Calculated properties

At the r2SCAN+U+rVV10 level, triclinic Cs$_{4}$FeO$_{3}$ [P$\bar{1}$, no. 2] shows an RMS atomic displacement (O, a axis, 298 K) of 0.145 Å, an O rms displacement from equilibrium along b, ⟨u_b²⟩^(1/2), at 298 K of 0.149 Å and an rms displacement of O along c at 298 K of 0.185 Å.

At the DFT-r2SCAN level, ZnTa2O6 [P42/mnm] shows an rms displacement of Zn along c at 298 K of 0.069 Å, an rms displacement of Zn perpendicular to c at 298 K of 0.093 Å, an rms displacement of Ta along c at 298 K of 0.064 Å, an rms displacement of Ta perpendicular to c at 298 K of 0.083 Å, an rms displacement of O along c at 298 K of 0.072 Å and an rms displacement of O perpendicular to c at 298 K of 0.079 Å.

At the DFT-r2SCAN level, orthorhombic SrAu$_{2}$P$_{4}$ [Fddd, no. 70] shows an RMS atomic displacement (P, a axis, 298 K) of 0.113 Å, a P rms displacement from equilibrium along b, ⟨u_b²⟩^(1/2), at 298 K of 0.116 Å and an rms displacement of P along c at 298 K of 0.118 Å.

At the DFT-r2SCAN level, dolomite calcium magnesium dicarbonate shows an rms displacement of Ca along c at 298 K of 0.085 Å, an rms displacement of Ca perpendicular to c at 298 K of 0.091 Å, an rms displacement of Mg along c at 298 K of 0.086 Å, an rms displacement of Mg perpendicular to c at 298 K of 0.078 Å, an rms displacement of C along c at 298 K of 0.084 Å and an rms displacement of C perpendicular to c at 298 K of 0.076 Å.

According to DFT-r2SCAN, Na6Be8O11 [P-1] has an RMS atomic displacement (Na, a axis, 298 K) of 0.123 Å, a Na rms displacement from equilibrium along b, ⟨u_b²⟩^(1/2), at 298 K of 0.131 Å, an rms displacement of Na along c at 298 K of 0.149 Å, an RMS atomic displacement (Be, a axis, 298 K) of 0.094 Å, a Be rms displacement from equilibrium along b, ⟨u_b²⟩^(1/2), at 298 K of 0.082 Å and an rms displacement of Be along c at 298 K of 0.095 Å.

According to r2SCAN+rVV10, triclinic Y$_{6}$PdBr$_{10}$ [P$\bar{1}$, no. 2] has an RMS atomic displacement (Y, a axis, 298 K) of 0.111 Å, an Y rms displacement from equilibrium along b, ⟨u_b²⟩^(1/2), at 298 K of 0.110 Å, an rms displacement of Y along c at 298 K of 0.109 Å, an RMS atomic displacement (Pd, a axis, 298 K) of 0.096 Å, a Pd rms displacement from equilibrium along b, ⟨u_b²⟩^(1/2), at 298 K of 0.091 Å and an rms displacement of Pd along c at 298 K of 0.092 Å.

At the DFT-r2SCAN level, rhombohedral Cu$_{3}$VSeS$_{3}$ [R3m, no. 160] shows an rms displacement of S along c at 298 K of 0.098 Å and an rms displacement of S perpendicular to c at 298 K of 0.095 Å.

According to DFT-r2SCAN, Ca3ScRhO6 [R-3c] has an rms displacement of Ca along c at 298 K of 0.078 Å, an rms displacement of Ca perpendicular to c at 298 K of 0.077 Å, an rms displacement of Sc along c at 298 K of 0.060 Å, an rms displacement of Sc perpendicular to c at 298 K of 0.066 Å, an rms displacement of Rh along c at 298 K of 0.051 Å and an rms displacement of Rh perpendicular to c at 298 K of 0.056 Å.

According to r2SCAN+rVV10, YSbSe3 [P21/m] has an RMS atomic displacement (Y, a axis, 298 K) of 0.100 Å, an Y rms displacement from equilibrium along b, ⟨u_b²⟩^(1/2), at 298 K of 0.088 Å, an rms displacement of Y along c at 298 K of 0.121 Å, an RMS atomic displacement (Sb, a axis, 298 K) of 0.107 Å, a Sb rms displacement from equilibrium along b, ⟨u_b²⟩^(1/2), at 298 K of 0.105 Å and an rms displacement of Sb along c at 298 K of 0.127 Å.

According to DFT-r2SCAN, rhombohedral Zn$_{2}$InCr$_{3}$S$_{8}$ [R$\bar{3}$m, no. 166] has an rms displacement of Zn along c at 298 K of 0.097 Å, an rms displacement of Zn perpendicular to c at 298 K of 0.090 Å, an rms displacement of In along c at 298 K of 0.077 Å, an rms displacement of In perpendicular to c at 298 K of 0.097 Å, an rms displacement of Cr along c at 298 K of 0.076 Å and an rms displacement of Cr perpendicular to c at 298 K of 0.074 Å.

According to DFT-r2SCAN, orthorhombic Mg$_{2}$GeSe$_{4}$ [Pnma, no. 62] has an RMS atomic displacement (Mg, a axis, 298 K) of 0.120 Å, a Mg rms displacement from equilibrium along b, ⟨u_b²⟩^(1/2), at 298 K of 0.122 Å, an rms displacement of Mg along c at 298 K of 0.115 Å, an RMS atomic displacement (Ge, a axis, 298 K) of 0.098 Å, a Ge rms displacement from equilibrium along b, ⟨u_b²⟩^(1/2), at 298 K of 0.101 Å and an rms displacement of Ge along c at 298 K of 0.083 Å.

According to DFT-r2SCAN, rhombohedral CaGa$_{2}$As$_{2}$ [R$\bar{3}$m, no. 166] has an rms displacement of Ca along c at 298 K of 0.110 Å, an rms displacement of Ca perpendicular to c at 298 K of 0.096 Å, an rms displacement of Ga along c at 298 K of 0.091 Å, an rms displacement of Ga perpendicular to c at 298 K of 0.095 Å, an rms displacement of As along c at 298 K of 0.092 Å and an rms displacement of As perpendicular to c at 298 K of 0.082 Å.

According to DFT-r2SCAN, monoclinic CsAlBP$_{2}$O$_{8}$(OH) [P2$_{1}$/c, no. 14] has an RMS atomic displacement (P, a axis, 298 K) of 0.063 Å, a P rms displacement from equilibrium along b, ⟨u_b²⟩^(1/2), at 298 K of 0.069 Å, an rms displacement of P along c at 298 K of 0.068 Å, an RMS atomic displacement (O, a axis, 298 K) of 0.091 Å, an O rms displacement from equilibrium along b, ⟨u_b²⟩^(1/2), at 298 K of 0.090 Å and an rms displacement of O along c at 298 K of 0.092 Å.

According to r2SCAN+U, delafossite CuCoO$_{2}$ [R$\bar{3}$m, no. 166] has an rms displacement of Cu along c at 298 K of 0.055 Å, an rms displacement of Cu perpendicular to c at 298 K of 0.098 Å, an rms displacement of Co along c at 298 K of 0.052 Å, an rms displacement of Co perpendicular to c at 298 K of 0.050 Å, an rms displacement of O along c at 298 K of 0.059 Å and an rms displacement of O perpendicular to c at 298 K of 0.064 Å.

According to r2SCAN+U, rhombohedral Y$_{2}$MnSnO$_{6}$ [R3, no. 146] has an rms displacement of O along c at 298 K of 0.087 Å and an rms displacement of O perpendicular to c at 298 K of 0.078 Å.

At the r2SCAN+rVV10 level, monoclinic FeNbTe$_{3}$ [P2$_{1}$/m, no. 11] shows an RMS atomic displacement (Te, a axis, 298 K) of 0.101 Å, a Te rms displacement from equilibrium along b, ⟨u_b²⟩^(1/2), at 298 K of 0.093 Å and an rms displacement of Te along c at 298 K of 0.099 Å.

According to r2SCAN+U, Ba3Fe2TeO9 [P63mc] has an rms displacement of Ba along c at 298 K of 0.087 Å, an rms displacement of Ba perpendicular to c at 298 K of 0.079 Å, an rms displacement of Fe along c at 298 K of 0.066 Å, an rms displacement of Fe perpendicular to c at 298 K of 0.070 Å, an rms displacement of Te along c at 298 K of 0.057 Å and an rms displacement of Te perpendicular to c at 298 K of 0.060 Å.

According to DFT-r2SCAN, monoclinic Sr$_{2}$BiInO$_{6}$ [P2$_{1}$/c, no. 14] has an RMS atomic displacement (In, a axis, 298 K) of 0.063 Å, an In rms displacement from equilibrium along b, ⟨u_b²⟩^(1/2), at 298 K of 0.062 Å, an rms displacement of In along c at 298 K of 0.062 Å, an RMS atomic displacement (O, a axis, 298 K) of 0.091 Å, an O rms displacement from equilibrium along b, ⟨u_b²⟩^(1/2), at 298 K of 0.095 Å and an rms displacement of O along c at 298 K of 0.094 Å.

At the r2SCAN+U level, tetragonal FeTiTaO$_{6}$ [P4$_{2}$nm, no. 102] shows an rms displacement of Fe along c at 298 K of 0.059 Å, an rms displacement of Fe perpendicular to c at 298 K of 0.071 Å, an rms displacement of Ti along c at 298 K of 0.067 Å, an rms displacement of Ti perpendicular to c at 298 K of 0.084 Å, an rms displacement of Ta along c at 298 K of 0.061 Å and an rms displacement of Ta perpendicular to c at 298 K of 0.073 Å.

According to r2SCAN+U, CuFeAlO4 [P21] has an RMS atomic displacement (Cu, a axis, 298 K) of 0.067 Å, a Cu rms displacement from equilibrium along b, ⟨u_b²⟩^(1/2), at 298 K of 0.079 Å, an rms displacement of Cu along c at 298 K of 0.068 Å, an RMS atomic displacement (Fe, a axis, 298 K) of 0.063 Å, a Fe rms displacement from equilibrium along b, ⟨u_b²⟩^(1/2), at 298 K of 0.071 Å and an rms displacement of Fe along c at 298 K of 0.066 Å.

According to DFT-r2SCAN, orthorhombic La$_{3}$Ni$_{4}$Ge$_{4}$ [Immm, no. 71] has an RMS atomic displacement (Ge, a axis, 298 K) of 0.097 Å, a Ge rms displacement from equilibrium along b, ⟨u_b²⟩^(1/2), at 298 K of 0.089 Å and an rms displacement of Ge along c at 298 K of 0.088 Å.

According to r2SCAN+U, rhombohedral LiLa$_{2}$FeO$_{6}$ [R$\bar{3}$, no. 148] has an rms displacement of Li along c at 298 K of 0.099 Å, an rms displacement of Li perpendicular to c at 298 K of 0.103 Å, an rms displacement of La along c at 298 K of 0.074 Å, an rms displacement of La perpendicular to c at 298 K of 0.078 Å, an rms displacement of Fe along c at 298 K of 0.057 Å and an rms displacement of Fe perpendicular to c at 298 K of 0.059 Å.

According to r2SCAN+rVV10, Cd3TeS2 [Fdd2] has an RMS atomic displacement (Cd, a axis, 298 K) of 0.148 Å, a Cd rms displacement from equilibrium along b, ⟨u_b²⟩^(1/2), at 298 K of 0.143 Å, an rms displacement of Cd along c at 298 K of 0.144 Å, an RMS atomic displacement (Te, a axis, 298 K) of 0.134 Å, a Te rms displacement from equilibrium along b, ⟨u_b²⟩^(1/2), at 298 K of 0.129 Å and an rms displacement of Te along c at 298 K of 0.132 Å.

According to DFT-r2SCAN, K2PtS2 [Immm] has an RMS atomic displacement (S, a axis, 298 K) of 0.090 Å, a S rms displacement from equilibrium along b, ⟨u_b²⟩^(1/2), at 298 K of 0.096 Å and an rms displacement of S along c at 298 K of 0.131 Å.

According to r2SCAN+U, monoclinic VB$_{2}$O$_{4}$ [C2/c, no. 15] has an RMS atomic displacement (O, a axis, 298 K) of 0.062 Å, an O rms displacement from equilibrium along b, ⟨u_b²⟩^(1/2), at 298 K of 0.059 Å and an rms displacement of O along c at 298 K of 0.057 Å.

According to r2SCAN+U, triclinic Li$_{2}$NiW$_{2}$O$_{8}$ [P$\bar{1}$, no. 2] has an RMS atomic displacement (W, a axis, 298 K) of 0.058 Å, a W rms displacement from equilibrium along b, ⟨u_b²⟩^(1/2), at 298 K of 0.059 Å, an rms displacement of W along c at 298 K of 0.060 Å, an RMS atomic displacement (O, a axis, 298 K) of 0.078 Å, an O rms displacement from equilibrium along b, ⟨u_b²⟩^(1/2), at 298 K of 0.079 Å and an rms displacement of O along c at 298 K of 0.080 Å.

At the r2SCAN+rVV10 level, trigonal BaMg$_{2}$Bi$_{2}$ [P$\bar{3}$m1, no. 164] shows an rms displacement of Ba along c at 298 K of 0.111 Å, an rms displacement of Ba perpendicular to c at 298 K of 0.110 Å, an rms displacement of Mg along c at 298 K of 0.115 Å, an rms displacement of Mg perpendicular to c at 298 K of 0.120 Å, an rms displacement of Bi along c at 298 K of 0.102 Å and an rms displacement of Bi perpendicular to c at 298 K of 0.103 Å.

According to r2SCAN+U, rhombohedral La$_{2}$NiCoO$_{6}$ [R$\bar{3}$, no. 148] has an rms displacement of O along c at 298 K of 0.094 Å and an rms displacement of O perpendicular to c at 298 K of 0.086 Å.

According to DFT-r2SCAN, tetragonal ordered ZnTe$_{0.25}$Se$_{0.5}$S$_{0.25}$ [I$\bar{4}$2m, no. 121] has an rms displacement of Zn along c at 298 K of 0.111 Å, an rms displacement of Zn perpendicular to c at 298 K of 0.111 Å, an rms displacement of Te along c at 298 K of 0.096 Å, an rms displacement of Te perpendicular to c at 298 K of 0.094 Å, an rms displacement of Se along c at 298 K of 0.094 Å and an rms displacement of Se perpendicular to c at 298 K of 0.094 Å.

According to r2SCAN+rVV10, monoclinic dipotassium hexaiodorhenate [P2$_{1}$/c, no. 14] has an RMS atomic displacement (I, a axis, 298 K) of 0.179 Å, an I rms displacement from equilibrium along b, ⟨u_b²⟩^(1/2), at 298 K of 0.181 Å and an rms displacement of I along c at 298 K of 0.176 Å.

According to r2SCAN+U, MnAs2O6 [P-31m] has an rms displacement of Mn along c at 298 K of 0.075 Å, an rms displacement of Mn perpendicular to c at 298 K of 0.083 Å, an rms displacement of As along c at 298 K of 0.066 Å, an rms displacement of As perpendicular to c at 298 K of 0.053 Å, an rms displacement of O along c at 298 K of 0.074 Å and an rms displacement of O perpendicular to c at 298 K of 0.069 Å.

According to r2SCAN+U, monoclinic cerium(III) vanadium(III) oxide [P2$_{1}$/c, no. 14] has an RMS atomic displacement (Ce, a axis, 298 K) of 0.068 Å, a Ce rms displacement from equilibrium along b, ⟨u_b²⟩^(1/2), at 298 K of 0.072 Å, an rms displacement of Ce along c at 298 K of 0.070 Å, an RMS atomic displacement (V, a axis, 298 K) of 0.057 Å, a V rms displacement from equilibrium along b, ⟨u_b²⟩^(1/2), at 298 K of 0.057 Å and an rms displacement of V along c at 298 K of 0.057 Å.